Formula; Symmetry; Case; Theory; Remark; Result
dissociation of adsorbed C2H6 into adsorbed C2H5 and H on Ru(10-15); -; -; harmonic transition-state theory on optB88-vdW//rev-vdW-DF2; the same calculation in rev-vdW-DF2 missed its lab check on barriers; "log10 of the forward rate constant in s⁻¹ (200 °C) 8.3; log10 of the forward rate constant in s⁻¹ (300 °C) 9.0; log10 of the forward rate constant in s⁻¹ (400 °C) 9.5; log10 of the backward rate constant in s⁻¹ (300 °C, per site at unit coverages) 6.2; log10 of the reaction probability per collision from the gas (300 °C) -1.5"
alpha-aluminum(III) oxide; R-3c, no. 167; nearest-neighbor Va_Al–H_i pair, charge -2, C1 symmetry, atom: the defect's H, with 1 O as neighbours; r2SCAN meta-GGA; -; "distance H···O (to the nearest acceptor that the O-H faces) 2.14 Å; distance O···O (to the nearest acceptor that the O-H faces) 2.93 Å; angle O-H···O (to the nearest acceptor that the O-H faces) 136 degrees"
HfAl2O5 glass; -; one H2O molecule, site of lowest insertion energy in one supercell, nearest atom of the unperturbed glass 2.1 Å from its center, tightest contact H–O 1.38 Å, thermal motion neglected; r2SCAN+rVV10; "a learned potential made the glass; bonds of the glass change; for the intact gas, which may also react with the glass"; "Bader charge of the molecule -0.05 e; longest bond length in the molecule 1.053 Å; largest displacement of an atom of the glass 0.42 Å; strain energy of the glass 0.73 eV"
amorphous In-Ga-Zn oxide (In:Ga:Zn = 5:1:3); -; "O atom (neighbours Zn at 1.93 Å (which has 3 O), In at 2.07 Å (4 O), In at 2.10 Å (6 O); 2.83 Å from the defect) at an O vacancy holding one H (charge -1; as H on metal; the missing O was bonded to 3 In and 1 Zn; nearest metals In at 1.9 Å, Zn at 2.3 Å, In at 2.3 Å, In at 2.5 Å and In at 3.7 Å)"; r2SCAN meta-GGA; "not checked against measurements; a learned potential made the glass; it may ionize in a larger cell; metals trap two of the electrons, and in HSE06 such forms are almost never as stable as charge +1; without the cell's charged background, about 0.2 eV higher per unit of positive charge; with the core hole its sign may differ"; "initial-state O 1s binding-energy shift (relative to its element's mean in the defect-free film) -0.61 eV; initial-state O 1s binding-energy shift (relative to the same atom without the defect) -0.50 eV"